Calculated properties

oxygen vacancy near the a-ZrO₂/a-Al₂O₃ interface, 0.6 Å into the a-ZrO₂ layer from interface 1, bonded to 3 Zr, EF at EV(a-ZrO₂), reference: O₂ molecules; DFT-r2SCAN (remark: one site in one model; not checked against measurements); E_f (q = 0) 5.92 eV
CH2CH2OH adsorbed on Rh(111) precovered with 3.0 CH2CHCH2 per nm², 1.01 nm² cell; RPBE//rev-vdW-DF2 (remark: the same calculation in rev-vdW-DF2 missed its lab check on clean surfaces); E_f [CH₄(g)/H₂O(g)/H₂(g) reference] 3.30 eV; change in adsorption energy relative to the clean surface (positive = weaker binding) 0.67 eV
C interstitial defect in the vicinity of the nitrided SiO₂/4H-SiC{0001} polar-face interface, 0.6 Å into the amorphous SiO2 from interface 2, the C face, (000-1), of 4H-SiC against nitrided SiO2, bonded to 1 C + 1 O at charge +2, bonded to 1 C + 1 O + 1 Si at charge -2, Fermi level at the VBM of 4H-SiC, against graphite; DFT-r2SCAN (remark: one site in one model; not checked against measurements); E_f (q = +2) 2.34 eV
CH₃CH₂C(O)CHCCCH adsorbate on Ir(100); r2SCAN+rVV10//rev-vdW-DF2 (remark: the same calculation in rev-vdW-DF2 missed its lab check); E_f [CH₄(g)/H₂O(g)/H₂(g) reference] 6.54 eV
O interstitial in an amorphous In-Ga mixed oxide (In:Ga = 1:1 by moles of metal), at a site where it rests at charge 0 as a peroxide ion, with O bonded to In at 2.17 Å, In at 2.19 Å, and O bonded to Ga at 1.96 Å, Ga at 2.20 Å, In at 2.29 Å, Fermi level at the conduction band minimum, against ½O2; HISS (remark: a learned potential made the glass; not checked against measurements, and a related check on crystals missed; one site in one model; includes a lasting rearrangement of the glass); E_f (q = -2) -1.68 eV
SiH₂CH₃* on NbSi₂(101̄2) (Si-terminated) with 16.3 F per nm² pre-adsorbed, supercell area of 1.53 nm²; optB88-vdW//rev-vdW-DF2 (remark: the same calculation in rev-vdW-DF2 missed its lab check on clean surfaces; the surface itself rearranges; the layer rearranges into a higher form than its reference, and a lower one may exist; the layer has a lower arrangement that the search missed; may include a further rebuilding of the surface); E_f [CH₄(g)/SiH₄(g)/H₂(g) reference] 0.57 eV; change in adsorption energy relative to the clean surface (positive = weaker binding) 1.21 eV
HCOO on Br-precovered Mo(321) (6.3 Br/nm²), supercell area of 1.11 nm²; RPBE//rev-vdW-DF2 (remark: the same calculation in rev-vdW-DF2 missed its lab check on clean surfaces); E_f [H₂O(g)/CH₄(g)/H₂(g) reference] 1.81 eV; change in adsorption energy relative to the clean surface (positive = weaker binding) 1.53 eV
oxygen vacancy (V_O) in the vicinity of the Al₂O₃/In₀.₅Ga₀.₅As(110) interface, 1.8 Å into the amorphous Al2O3 from interface 2, the lower (110) face of In0.5Ga0.5As against Al2O3, at a site bonded to 3 Al, Fermi level at the VBM of In0.5Ga0.5As, against O2 molecules; HISS (remark: one site in one model; not checked against measurements); E_f (q = 0) 6.79 eV
atomic H adsorbed on Al-terminated γ-TiAl(110) precovered with 6.6 H per nm², supercell area of 1.37 nm²; rev-vdW-DF2 (remark: this method missed its lab check on clean surfaces; the layer has a lower arrangement that the search missed); formation energy relative to H₂(g) -0.32 eV; change in adsorption energy relative to the clean surface (positive = weaker binding) 0.25 eV
O vacancy near the a-Al₂O₃/SnO(001) interface, 6.1 Å inside amorphous Al₂O₃ from interface 2, site coordinated by 3 Al, Fermi level at the valence band maximum of SnO, relative to O₂ molecules; r2SCAN+rVV10 (remark: one site in one model; a lower structure may be missing; not checked against measurements); E_f (q = +2) 5.61 eV
an O vacancy near the interface of amorphous Al2O3 on monolayer MoS2, 3.7 Å into the amorphous Al2O3 from interface 1, at a site bonded to 3 Al, Fermi level at the VBM of monolayer MoS2, against O2 molecules; HSE06+D3(BJ) (remark: one site in one model; includes a wider rearrangement of the stack; the defect moves or rebonds away from this site; not converged with the cell's size; a lower structure may be missing; not checked against measurements); E_f (q = +2) 0.54 eV
CHCHCHC* on CsCl-structured RuSi(110), Ru/Si-terminated, precovered with 14.4 Si nm⁻², supercell area of 0.97 nm²; rev-vdW-DF2 (remark: this method missed its lab check on clean surfaces; the surface itself rearranges); E_f (vs. CH₄(g), H₂(g)) 4.72 eV; change in adsorption energy relative to the clean surface (positive = weaker binding) -0.33 eV
In replacing P near the interface of Al₂O₃ on In-terminated InP(001), 7.8 Å into the InP from interface 2, the lower cation-terminated (001) face of InP against Al2O3, at a site bonded to 4 In, Fermi level at the VBM of InP, against tetragonal In and black P; DFT-r2SCAN (remark: one site in one model; not checked against measurements); E_f (q = +2) 2.26 eV; E_f (q = +1) 2.43 eV; E_f (q = 0) 2.78 eV; E_f (q = -1) 3.48 eV; E_f (q = -2) 4.61 eV
cyclo-CCH(O)CHCHCH_ads at the Cu(111) surface; RPBE//rev-vdW-DF2 (remark: the same calculation in rev-vdW-DF2 missed its lab check); E_f [H₂O(g)/CH₄(g)/H₂(g) reference] 9.26 eV
Cl interstitial in an amorphous In-Ga mixed oxide (In:Ga = 1:2 by moles of metal), site where it sits as a chloride ion in charge state -1, Cl bonded to two In atoms at 2.50 and 2.77 Å, EF at the CBM, relative to ½Cl₂; HSE06 (relaxed in HSE06) (remark: a learned potential made the glass; not checked against measurements; one site in one model; includes a lasting rearrangement of the glass); E_f (q = -1) -0.47 eV
SiHCl₂(ads) on the mixed Ni–Si termination of NiSi(010) (unit cell edges b < a < c); r2SCAN+rVV10//rev-vdW-DF2 (remark: the same calculation in rev-vdW-DF2 missed its lab check; some starts fell apart, so it may be short-lived); E_f [HCl(g)/SiH₄(g)/H₂(g) reference] -2.95 eV
Al(CH3)Cl adsorbed on Al/Ru-terminated RuAl(110); RPBE//rev-vdW-DF2 (remark: the same calculation in rev-vdW-DF2 missed its lab check); ΔE_form (ref. Al(s), CH₄(g), HCl(g), H₂(g)) -1.54 eV
V_O near the interface of amorphous HfO₂ deposited on monolayer MoS₂, in a-HfO₂, 2.2 Å from interface 2, site bonded to 3 Hf, EF at the monolayer MoS₂ VBM, referenced to molecular O₂; HSE06+D3(BJ) (remark: one site in one model; a lower structure may be missing; not checked against measurements); E_f (q = +2) -0.78 eV
Hf replacing In near the interface of an amorphous HfO₂ layer on amorphous In₂O₃, 3.0 Å into the amorphous In2O3 from interface 1, at a site bonded to 6 O, Fermi level at the VBM of amorphous In2O3, against hcp Hf and tetragonal In; DFT-HSE06 (remark: one site in one model; a hybrid's energy for a metal is a doubtful reference; not checked against measurements); E_f (q = +2) -9.06 eV; E_f (q = +1) -8.55 eV
vacant Al site near the interface of SiO₂ on both polar faces of Al₀.₂₅Ga₀.₇₅N, 3.1 Å into the Al0.25Ga0.75N from interface 1, the metal face, (0001), of Al0.25Ga0.75N against SiO2, at a site bonded to 4 N, Fermi level at the VBM of Al0.25Ga0.75N, against fcc Al; HISS (remark: one site in one model; the defect moves or rebonds away from this site; a hybrid's energy for a metal is a doubtful reference; not checked against measurements); E_f (q = +2) 7.63 eV
CH₂NH₂ adsorbed on Al-terminated D023-ZrAl₃(110); RPBE//rev-vdW-DF2 (remark: the same calculation in rev-vdW-DF2 missed its lab check); E_f [CH₄(g)/NH₃(g)/H₂(g) reference] 0.70 eV
cyclo[CH(SiI)CHCHCHCH]/Mo₅Si₃(110) adsorption system (Si-terminated surface); optB88-vdW//rev-vdW-DF2 (remark: the same calculation in rev-vdW-DF2 missed its lab check; a bond is so stretched that an adsorbate may be little more than its pieces); formation energy relative to HI(g), SiH₄(g), CH₄(g) and H₂(g) 3.43 eV
CH₃CH₂CH₂CH–MoSi₂(110) adsorption system (tetragonal substrate, molybdenum/silicon surface termination); optB88-vdW//rev-vdW-DF2 (remark: the same calculation in rev-vdW-DF2 missed its lab check); E_f (vs. CH₄(g), H₂(g)) 2.14 eV
iPr-amd adsorbed on Al-terminated NiAl(100), iPr-amd: N,N'-diisopropylacetamidinate; optB88-vdW//rev-vdW-DF2 (remark: the same calculation in rev-vdW-DF2 missed its lab check); E_f [CH₄(g)/NH₃(g)/H₂(g) reference] 3.72 eV